[r2SCAN meta-GGA] Cu4O(SeO3)3 in P-1: magnetic moment = 0.0 μB/atom
[r2SCAN+rVV10] PbCu2(AsO4)(OH)3·2H2O in P21/c: magnetic moment = 0.0 μB/atom
[r2SCAN+rVV10] Na₂Pb₃US₆ in C2/m: magnetic moment = 0.0 μB/atom
[r2SCAN+U] RaMoO₃ in P4/mmm: magnetic moment = 0.0 μB/atom
[r2SCAN meta-GGA] Sc₄AuInC₂ in P-6m2: magnetic moment = 0.1 μB/atom
[r2SCAN meta-GGA] In₃PuS₆ in P2₁/m: magnetic moment = 0.5 μB/atom
[r2SCAN meta-GGA] Pb₂MnF₁₁ in Ibam: magnetic moment = 0.0 μB/atom
[r2SCAN meta-GGA] Cs2Zn3AcF12 in R-3m: magnetic moment = 0.1 μB/atom
[r2SCAN+U] CaFeZrNbO7 in C2/c: magnetic moment = 0.0 μB/atom
[r2SCAN+U] Sr₃Hf₂VO₉ in C2/m: magnetic moment = 0.0 μB/atom
[r2SCAN+U] Mn₅O₈ in C2/m: magnetic moment = 0.0 μB/atom
[r2SCAN meta-GGA] RbCoIrS3 in P21/m: magnetic moment = 0.0 μB/atom
[r2SCAN meta-GGA] La6CoAu2N in P21/c: magnetic moment = 0.0 μB/atom
[r2SCAN meta-GGA] Ce₅PuN₆ in C2/m: magnetic moment = 0.0 μB/atom
[r2SCAN meta-GGA] Mo3Se2S2 in P1: magnetic moment = 0.0 μB/atom
[r2SCAN meta-GGA] Sc₄Os₇Ge₆ in Im-3m: magnetic moment = 0.1 μB/atom
[r2SCAN meta-GGA] Ba₂MnPd₄As₃ in P-4m2: magnetic moment = 0.0 μB/atom
[r2SCAN meta-GGA] CuZrS₃ in P2₁/m: magnetic moment = 0.0 μB/atom
[r2SCAN+rVV10] AgVP₂S₆ in P2/c: magnetic moment = 0.0 μB/atom
[r2SCAN+U+rVV10] CoBr₂·6H₂O in C2/m: magnetic moment = 0.0 μB/atom
[r2SCAN+rVV10] TlTcH₂Cl₈ in C2/m: magnetic moment = 0.0 μB/atom
[r2SCAN meta-GGA] FeOsZn in P4/nmm: magnetic moment = 0.0 μB/atom
[r2SCAN+rVV10] KAgIBr₆ in P1: magnetic moment = 0.0 μB/atom
[r2SCAN meta-GGA] Na₂Cu₂PaSe₄ in C2/m: magnetic moment = 0.0 μB/atom
[r2SCAN+rVV10] CsGd₂CuTe₄ in C2/m: magnetic moment = 0.0 μB/atom
[r2SCAN meta-GGA] Ni3S4 in Fd-3m: magnetic moment = 0.0 μB/atom
[r2SCAN+rVV10] C₁₀H₈Cl₂CoN₂ in P-1: magnetic moment = 0.1 μB/atom
[r2SCAN meta-GGA] YTiIrO₆ in C2/c: magnetic moment = 0.0 μB/atom
[r2SCAN+U] Li3Cu3MnO8 in R-3m: magnetic moment = 0.0 μB/atom
[r2SCAN meta-GGA] Ti3Mn3GeSi2 in P-62m: magnetic moment = 0.8 μB/atom
[r2SCAN+rVV10] AgGeF₆ in C2/m: magnetic moment = 0.0 μB/atom
[r2SCAN meta-GGA] Ra₂MgRuO₆ in Fm-3m: magnetic moment = 0.0 μB/atom